First-principles data

Within r2SCAN, α-sodium aluminate (R3̄m) is found to have a volumetric mass density of 3.60 g cm⁻³. In the lab, NaAlO2 (R-3m) shows a density of 3.61 g/cm³ (α-NaFeO2 type, high-pressure form, synthesised at 110 kbar and 900 C).
Se1 Zr2 (P6₃/mmc) was studied in r²SCAN+D4, where its volumetric mass density equals 6.64 g cm⁻³, its decomposition energy (negative if stable) equals 49 meV per atom and its electronic DOS g(EF) equals 0.47 per eV per atom.
Within r2SCAN, K2PdP2 (Cmcm) is found to have a volumetric mass density of 3.10 g cm⁻³, a decomposition energy (negative if stable) of -67 meV per atom and a cohesive energy Ec of 3.15 eV/atom. As measured, it has a density of 3.142 g/cm³ (K2PdAs2 type, X-ray).
Pt1 V3 (P4/mmm) (without spin polarization) was studied in r2SCAN, where its volumetric mass density equals 10.55 g cm⁻³, its cohesive energy Ec equals 5.25 eV/atom and its electronic DOS g(EF) equals 1.116 per eV per atom.
Within r²SCAN+rVV10, Ta3 Ti2 (R3̄m) is found to have a volumetric mass density of 12.02 g cm⁻³, a decomposition energy (negative if stable) of 71 meV per atom, a cohesive energy Ec of 6.90 eV/atom and an electronic DOS g(EF) of 1.30 per eV per atom.
rubidium niobate (Pbcm) was studied in r2SCAN, where its volumetric mass density equals 4.08 g cm⁻³, its decomposition energy (negative if stable) equals 105 meV per atom and its cohesive energy Ec equals 5.76 eV/atom.
MgPdGa (P63/mmc) was studied in r2SCAN, where its volumetric mass density equals 6.86 g cm⁻³, its decomposition energy (negative if stable) equals 29 meV per atom, its cohesive energy Ec equals 3.45 eV/atom and its electronic DOS g(EF) equals 0.29 per eV per atom.
matlockite-type lead fluorobromide was studied in r²SCAN+rVV10, where its volumetric mass density equals 7.74 g cm⁻³, its decomposition energy (negative if stable) equals -44 meV per atom and its cohesive energy Ec equals 3.71 eV/atom.
Ca1 Cs2 O4 Si1 (I4̄) was studied in r2SCAN, where its volumetric mass density equals 4.23 g cm⁻³, its decomposition energy (negative if stable) equals 9 meV per atom and its cohesive energy Ec equals 5.10 eV/atom.
LiAs3O4Cl2 (Cc) was studied in r²SCAN+rVV10, where its volumetric mass density equals 3.80 g cm⁻³ and its cohesive energy Ec equals 3.86 eV/atom.
Sr4N2Te (C2/m) was studied in r2SCAN, where its volumetric mass density equals 4.08 g cm⁻³ and its cohesive energy Ec equals 3.76 eV/atom.
Al3 Cu2 La1 (P6/mmm) was studied in PBEsol, where its volumetric mass density equals 5.55 g cm⁻³ and its electronic DOS g(EF) equals 0.33 per eV per atom.